## GaGeSiP [R3m]
r2SCAN, of the electrons alone results
refr. index: 3.380
refractive index anisotropy (Δn): 0.074

## Bi₂PbS₄ [R3̄m]
r2SCAN, of the electrons alone, at long wavelengths results
refr. index: 3.356
refractive index anisotropy (Δn): 0.861

## Li₆O₇Si₂ [P4̄2₁m]
r2SCAN, of the electrons alone, at long wavelengths results
refr. index: 1.601
refractive index anisotropy (Δn): 0.007

## CsO₇ScV₂ [R3m]
r2SCAN, of the electrons alone, at long wavelengths results
refr. index: 1.847
refractive index anisotropy (Δn): 0.007

## BF₄Li [Cmcm]
r2SCAN, of the electrons alone results
refr. index: 1.356
refractive index anisotropy (Δn): 0.002

## ZrTiO4 [Cmm2]
r2SCAN, of the electrons alone, at long wavelengths results
refr. index: 2.302
refractive index anisotropy (Δn): 0.079
experiment: ZrTiO4 (Pbcn): refractive index 2.2 (film, at 500 nm)

## RbSb2F7 [P21/m]
r2SCAN, of the electrons alone, at long wavelengths results
refr. index: 1.537
refractive index anisotropy (Δn): 0.062

## B₃LaN₄ [P6̄m2]
r2SCAN, of the electrons alone, at long wavelengths results
refr. index: 2.233
refractive index anisotropy (Δn): 0.156

## AsO₆ScSr₂ [R3̄]
PBEsol, of the electrons alone, at long wavelengths results
refr. index: 2.103
refractive index anisotropy (Δn): 0.004

## C₂LiLuN₄ [C2/m]
r2SCAN, of the electrons alone, at long wavelengths results
refr. index: 1.922
refractive index anisotropy (Δn): 0.633

## La₂MgO₆Zr [P2₁/m]
r2SCAN, of the electrons alone, at long wavelengths results
refr. index: 2.094
refractive index anisotropy (Δn): 0.050

## BN₂Na₂Rb [I4/mmm]
r2SCAN, of the electrons alone, at long wavelengths results
refr. index: 1.768
refractive index anisotropy (Δn): 0.122